compound  space group  system  method  mean distance from Li to 4 O neighbours (for the defect's Li) [Å]  net spin moment [μB]
beta-Ga2O3  C2/m  Li on Ga's site, charge 0, at a 4-fold site of Ga, Cs symmetry  r²SCAN  1.895  2